DFT results

crystal; case; functional; remark; result
bare monoclinic-phase HfO2 (-111) substrate; "F atom (in F3S; bonded to S, and to Hf of the surface; F-S 1.82 Å, F-surface Hf 2.25 Å) of reacted SF4 (split into F3S (on Hf and O) and F (on Hf)), adsorption density 0.76 nm⁻²"; HSE06 ΔSCF on r²SCAN+rVV10 geometries; "its lab check passed, but had no case like this; other products may be lower"; binding energy Eb of the fluorine 1s level with respect to the vacuum level of the surface without adsorbates (calibrated to one measured line) 691.08 eV
pristine AlN(10-10); "F atom (bonded to Al of the surface; the lower in binding energy of 2 such; one of 2 alike) of reacted hexafluorobutadiene (split into 3 × F (on Al) and C4F3 (on Al and N)), adsorption density 1.08 nm⁻²"; HSE06 ΔSCF on r²SCAN+rVV10 geometries; "its lab check passed, but had no case like this; other products may be lower"; binding energy Eb of the fluorine 1s level with respect to the vacuum level of the surface without adsorbates (calibrated to one measured line) 688.69 eV
hydroxyl-covered monoclinic ZrO2(-111) with a bridging OH density of 4.5 × 10¹⁴ cm⁻²; F atom (bonded to C, and to Zr of the surface) of intact adsorbed octafluorocyclobutane, adsorption density 0.75 nm⁻²; HSE06 ΔSCF on r²SCAN+rVV10 geometries; its lab check passed, but had no case like this; binding energy Eb of the fluorine 1s level with respect to the vacuum level of the surface without adsorbates (calibrated to one measured line) 694.00 eV
HfO2 on InGa3Zn2O8 (both amorphous); "added F atom (bonded to 2 Hf at 2.14 to 2.16 Å with an angle of 100°; 0.5 Å into the amorphous HfO2 from the interface) at an O vacancy with added 2 F (charge 0; 0.2 Å into the amorphous HfO2 from the interface) in a stack"; HSE06 ΔSCF; "atoms' shifts narrowly missed their lab check; one small model of the interface; includes a wider rearrangement of the stack; a lower structure may be missing"; core-level F 1s binding energy (on a scale that puts the mean O 1s line of the amorphous HfO2 at 531 eV, calibrated to one measured line of each element) 686.30 eV